Computed values

H₃O⁺-mediated Si–N hydrolysis in the SiN_x cluster model Si(OH)₃-NH₂ in aqueous acid, 3 additional explicit water molecules, 1 M etchant, associative mechanism
functional: ωB97M-V/C-PCM//B3LYP-D4
remark: this method missed its lab check; ωB97M-V's Si-N barriers are far below those from measured etch rates
Gibbs energy barrier at 25 °C (largest rise from the reactants or any minimum reached first): 29.2 kJ/mol
log10 of the Eyring rate per bond in s⁻¹ (25 °C, 1 mol/L of etchant): 7.7

the aqueous oxidation of the Si-Ge bond of Si(GeH3)(OH)2-GeH3 (a cluster model of SiGe) by Cl2, 3 further explicit waters, etchant at 1 mol/L, one-step oxidation
functional: LC-ωPBE-D3(BJ)/SMD//B3LYP-D4
remark: this method missed its lab check; ωB97M-V's barriers for Ge and SiGe are far above those from measured etch rates
Gibbs energy barrier at 25 °C (largest rise from the reactants or any minimum reached first): 90.6 kJ/mol
log10 of the Eyring rate per bond in s⁻¹ (25 °C, 1 mol/L of etchant): -3.1

aqueous cleavage of the Hf-O bond of Hf(OH)3-OTi(OH)3 (a cluster model of doped or mixed HfO2) by HF2⁻, 3 additional explicit water molecules, 1 M etchant, pathway in which the metal first binds the incoming group
functional: LC-ωPBE-D3(BJ)/SMD//B3LYP-D4
remark: this method missed its lab check; another path, with a much lower barrier, may be taken instead; the metal has fewer neighbors than in many solids, so may react far more easily than its film; the metal may hold too few waters; ωB97M-V's barriers on metals are below measured ones; forms with a further bridge, which can be much lower, were left out
Gibbs energy barrier at 25 °C (largest rise from the reactants or any minimum reached first): 69.5 kJ/mol
log10 of the Eyring rate per bond in s⁻¹ (25 °C, 1 mol/L of etchant): 0.6

the aqueous cleavage of the Si-O bond of Si(NH2)(OH)2-OSiH3 (a cluster model of silicon oxynitride) by HF2⁻, 3 further explicit waters, etchant at 1 mol/L, a second alternative to the lowest path found, associative path
functional: DLPNO-CCSD(T)/CBS//B3LYP-D4 plus ωB97M-V/SMD solvation
remark: this method missed its lab check
Gibbs energy barrier at 25 °C (largest rise from the reactants or any minimum reached first): 77.1 kJ/mol

the aqueous cleavage of the Si-F bond of SiF3-F by NH3, 3 further explicit waters, etchant at 1 mol/L, associative path
functional: LC-ωPBE-D3(BJ)/SMD//B3LYP-D4
remark: this method missed its lab check
Gibbs energy barrier at 25 °C (largest rise from the reactants or any minimum reached first): 76.3 kJ/mol
log10 of the Eyring rate per bond in s⁻¹ (25 °C, 1 mol/L of etchant): -0.6

the aqueous cleavage of the Si-N bond of Si(NH2)3-NHSiH3 (a cluster model of silicon nitride) by F⁻, 3 further explicit waters, etchant at 1 mol/L, associative path
functional: DLPNO-CCSD(T)/CBS//B3LYP-D4 plus ωB97M-V/SMD solvation
remark: this method missed its lab check; ωB97M-V's Si-N barriers are far below those from measured etch rates
Gibbs energy barrier at 25 °C (largest rise from the reactants or any minimum reached first): 92.0 kJ/mol
log10 of the Eyring rate per bond in s⁻¹ (25 °C, 1 mol/L of etchant): -3.3

cleavage of the Sn–O bond in the tin-oxo resist model cluster Sn(CH₃)(OH)₂-OSn(OH)₂CH₃ by aqueous HCl, via initial addition of the incoming ligand to the metal, 1 M etchant as a preformed complex, 3 added explicit waters
functional: PBE0-D3(BJ)/SMD//B3LYP-D4
remark: this method missed its lab check; the metal has fewer neighbors than in many solids, so may react far more easily than its film; the metal may hold too few waters; ωB97M-V's barriers on metals are below measured ones; forms with a further bridge, which can be much lower, were left out
Gibbs energy barrier at 25 °C (largest rise from the reactants or any minimum reached first): 23.2 kJ/mol
log10 of the Eyring rate per bond in s⁻¹ (25 °C, 1 mol/L of preassociated etchant): 8.7

the aqueous oxidation of the Al-Sb bond of Al(OH)2(H2O)-SbH2 (a cluster model of AlSb) by Br2, 3 further explicit waters, etchant at 1 mol/L, one-step oxidation
functional: PBE0-D3(BJ)/SMD//B3LYP-D4
remark: this method missed its lab check; the metal has fewer neighbors than in many solids, so may react far more easily than its film; the metal may hold too few waters; ωB97M-V's barriers on metals are below measured ones
Gibbs energy barrier at 25 °C (largest rise from the reactants or any minimum reached first): 32.3 kJ/mol
log10 of the Eyring rate per bond in s⁻¹ (25 °C, 1 mol/L of etchant): 7.1

Si–O scission in SiO₂ by F⁻(aq) with NH₄⁺(aq) (cluster model: Si(OSiH₃)₃-OH), associative reaction path, 1 M etchant as a preformed complex, 3 added explicit waters
functional: LC-ωPBE-D3(BJ)/SMD//B3LYP-D4
remark: this method missed its lab check
Gibbs energy barrier at 25 °C (largest rise from the reactants or any minimum reached first): 75.3 kJ/mol
log10 of the Eyring rate per bond in s⁻¹ (25 °C, 1 mol/L of preassociated etchant): -0.4

H₃PO₄-mediated Si–N bond cleavage in the Si(NH₂)(OH)₂-N(SiH₃)₂ cluster model of SiN_x in water, 3 additional explicit water molecules, 1 M etchant, associative mechanism
functional: PBE0-D3(BJ)/SMD//B3LYP-D4
remark: this method missed its lab check; probably overstates the barrier, as another protonated group would leave first; ωB97M-V's Si-N barriers are far below those from measured etch rates
Gibbs energy barrier at 25 °C (largest rise from the reactants or any minimum reached first): 39.4 kJ/mol
log10 of the Eyring rate per bond in s⁻¹ (25 °C, 1 mol/L of etchant): 5.9

scission of the Si-N bond of Si(NH₂)₂F-NHSiH₃ (a Si3N4 model cluster) by NH₂O⁻ in aqueous solution, 3 additional explicit water molecules, 1 M etchant, associative mechanism
functional: ωB97M-V/SMD//B3LYP-D4
remark: this method missed its lab check; probably overstates the barrier, as another protonated group would leave first; ωB97M-V's Si-N barriers are far below those from measured etch rates
Gibbs energy barrier at 25 °C (largest rise from the reactants or any minimum reached first, even off the path): 58.5 kJ/mol
log10 of the Eyring rate per bond in s⁻¹ (25 °C, 1 mol/L of etchant): 2.5

aqueous-phase scission of the silicon–nitrogen bond in Si(CH₃)(NH₂)₂-NHSiH₃ (a molecular model for SiCN) by the F⁻ ion, 3 additional explicit water molecules, 1 M etchant, associative mechanism
functional: PBE0-D3(BJ)/SMD//B3LYP-D4
remark: this method missed its lab check; ωB97M-V's Si-N barriers are far below those from measured etch rates
Gibbs energy barrier at 25 °C (largest rise from the reactants or any minimum reached first): 84.0 kJ/mol
log10 of the Eyring rate per bond in s⁻¹ (25 °C, 1 mol/L of etchant): -1.9

strained SiO₂ etching by OH⁻(aq) (ring cluster SiF₂O(SiH₂O)₂, Si-O bond broken at SiF₂-O), 3 additional explicit water molecules, 1 M etchant, associative mechanism
functional: PBE0-D3(BJ)/SMD//B3LYP-D4
remark: this method missed its lab check
Gibbs energy barrier at 25 °C (largest rise from the reactants or any minimum reached first): 34.5 kJ/mol
log10 of the Eyring rate per bond in s⁻¹ (25 °C, 1 mol/L of etchant): 6.8

hydrolysis of the Si–O bond in the SiO₂ cluster model Si(OSiH₃)(OH)₂-OSiH₃ by H2O in aqueous solution, associative route in pure H₂O, 3 explicit waters in addition to the reactants
functional: DLPNO-CCSD(T)/CBS//B3LYP-D4 plus ωB97M-V/SMD solvation
remark: this method missed its lab check
Gibbs energy barrier at 25 °C (largest rise from the reactants or any minimum reached first): 99.4 kJ/mol
log10 of the Eyring rate per bond in s⁻¹ (25 °C, in pure water): -4.6

the aqueous cleavage of the Si-N bond of Si(OH)3-NHSiH3 (a cluster model of silicon nitride) by HF, 3 further explicit waters, etchant at 1 mol/L, associative path
functional: PBE0-D3(BJ)/SMD//B3LYP-D4
remark: this method missed its lab check; ωB97M-V's Si-N barriers are far below those from measured etch rates
Gibbs energy barrier at 25 °C (largest rise from the reactants or any minimum reached first): 49.4 kJ/mol
log10 of the Eyring rate per bond in s⁻¹ (25 °C, 1 mol/L of etchant): 4.1

the aqueous cleavage of the Si-N bond of Si(OH)3-NHSi(CH3)3 (a cluster model of SiCN) by water, 3 further explicit waters, in pure water, associative path
functional: r²SCAN-D4/SMD//B3LYP-D4
remark: this method missed its lab check; ωB97M-V's Si-N barriers are far below those from measured etch rates
Gibbs energy barrier at 25 °C (largest rise from the reactants or any minimum reached first): 68.0 kJ/mol
log10 of the Eyring rate per bond in s⁻¹ (25 °C, in pure water): 0.9